Calculations on a free-standing (011) slab of monoclinic (P21/c) HfO2 with 8 cation layers (with 1 × (3 O replaced by 2 N) on each face per 37 Å² cell) with r2SCAN+rVV10 (remark: not checked against measurements) yield a bond length averaged over cation layer 1 as counted from each of the two surfaces of 2.070 Å, a bond length averaged over cation layer 2 as counted from each of the two surfaces of 2.125 Å, a bond length averaged over cation layer 3 as counted from each of the two surfaces of 2.129 Å and a bond length averaged over cation layer 4 as counted from each of the two surfaces of 2.120 Å.

With r2SCAN+rVV10, we obtain for a free-standing (001) film of 3 cation layers cut from polar orthorhombic (Pca21) ZrO2 (polar axis c, 1×2 cell, with 1 × (O²⁻ added on the positive face and O²⁻ taken off on the negative face) per 53 Å² cell) (remark: not checked against measurements; it may have no barrier to the lower form; only metastable) an average bond distance in metal layer 1 counting from the positively polarised surface of 2.053 Å, an average bond distance in metal layer 2 counting from the positively polarised surface of 2.133 Å and an average bond distance in metal layer 3 counting from the positively polarised surface of 2.078 Å.

With r2SCAN+rVV10, we obtain for a substrate-free Hf0.5Zr0.5O2 film 6 cation layers thick, cut parallel to the (010) plane of the non-polar Pbcn crystal (indexed on a 4.9 × 5.7 × 5.2 Å cell, Hf and Zr in alternate planes, with 2 H2O taken up on each face per 26 Å² cell) (remark: not checked against measurements; it may have no barrier to the lower form; sensitive to the arrangement of H; only metastable) an average nearest-neighbour bond length in cation plane 1 starting from the higher-vacuum-level face of 2.085 Å, an average nearest-neighbour bond length in cation plane 2 starting from the higher-vacuum-level face of 2.089 Å, an average nearest-neighbour bond length in cation plane 3 starting from the higher-vacuum-level face of 2.089 Å, an average nearest-neighbour bond length in cation plane 4 starting from the higher-vacuum-level face of 2.089 Å, an average nearest-neighbour bond length in cation plane 5 starting from the higher-vacuum-level face of 2.088 Å and an average nearest-neighbour bond length in cation plane 6 starting from the higher-vacuum-level face of 2.087 Å.